First-principles data

C10H4Cl6N2 (C2/c) / r2SCAN / r2SCAN band gap without spin-orbit coupling 3.02 eV
Sc4GaGeN (Cmcm) / r2SCAN / modulus of rigidity 66.4 GPa / Young's modulus E 163 GPa / ν 0.23 / density 4.32 g/cm3 / bulk modulus 99.7 GPa / universal anisotropy factor AU 0.41
Zr3RuGa3Ge2 (P-62m) / r2SCAN / L* 75 / CIELAB a* 2 / b* coordinate in CIELAB colour space 1 / C*ab 2
C4H14N2O6P2Zn2 (P2_1/c) / r²SCAN+rVV10 / rate of change of the band gap with pressure 55.4 meV/GPa / calculated band-gap deformation potential dE_g/d ln V -1.26 eV / calculated dE_g^dir/d ln V -1.39 eV / bulk modulus 22.7 GPa
Nb2CrPt9 (P4/mmm) / r2SCAN / volume dependence of the magnetic moment, ∂ln m/∂ln V 0.10 / bulk modulus 249 GPa
Cs2Au2Tl2O (C2/m) / r2SCAN / enthalpy of formation -0.55 eV per atom
Sr(OH)2·H2O (Pmc2_1) / r²SCAN+rVV10 / average partial charge on strontium by Bader partitioning 1.65 e / average partial charge on oxygen by Bader partitioning -1.32 e / average partial charge on hydrogen by Bader partitioning 0.58 e
Ag3OsI2Br6 (C2/m) / r²SCAN+rVV10 / Ag 4d orbital occupancy per atom 9.8 / barycentre of the filled part of the Ag 4d band referenced to the Fermi energy -3.16 eV / Os 5d orbital occupancy per atom 6.3 / barycentre of the filled part of the Os 5d band referenced to the Fermi energy -3.53 eV / I 5p orbital occupancy per atom 5.3 / barycentre of the filled part of the I 5p band referenced to the Fermi energy -2.23 eV
PbLa2Br8 (C2/m) / r²SCAN shifted to the HSE06 gap+SOC / long-wavelength index of refraction 2.09 / clamped-ion dielectric permittivity ε(∞) 4.37 / index of refraction at 589 nm 2.18 / long-wavelength Δn 0.148 / birefringence (λ = 589 nm) 0.182 / Abbe number Vd 16
AgGa4 (Cmcm) / r2SCAN / Ag 4d orbital occupancy per atom 9.7 / barycentre of the filled part of the Ag 4d band referenced to the Fermi energy -5.50 eV / Ga 4s orbital occupancy per atom 1.2 / barycentre of the filled part of the Ga 4s band referenced to the Fermi energy -6.07 eV / Ga 4p orbital occupancy per atom 2.0 / barycentre of the filled part of the Ga 4p band referenced to the Fermi energy -3.67 eV
Mn3AsO8 (P63mc) / r²SCAN+U / enthalpy of formation -1.67 eV per atom
Sr2YCu2CrO8 (P4/mmm) / HSE06 / highest Cr on-site moment magnitude within atom-centered spheres 0.96 μ_B / highest Cu on-site moment magnitude within atom-centered spheres 0.68 μ_B / highest O on-site moment magnitude within atom-centered spheres 0.11 μ_B
BaSiAs3 (P1) / r²SCAN+rVV10 / elastic constant C44 15.4 GPa / elastic constant C55 8.7 GPa / elastic constant C66 10.5 GPa / elastic constant C14 0.1 GPa / elastic constant C15 1.6 GPa / elastic constant C16 -1.2 GPa
MgCo4B4 (P4_2/nmc) / r2SCAN / average partial charge on magnesium by Bader partitioning 1.69 e / average partial charge on cobalt by Bader partitioning -0.07 e / average partial charge on boron by Bader partitioning -0.36 e
La4GaTeSe2 (P2/m) / r²SCAN+rVV10 / B0 63 GPa
EuC10 (Im-3) / r2SCAN / imaginary part of the interband dielectric function at 3 eV 5.5 / imaginary part of the interband dielectric function at 5 eV 3.3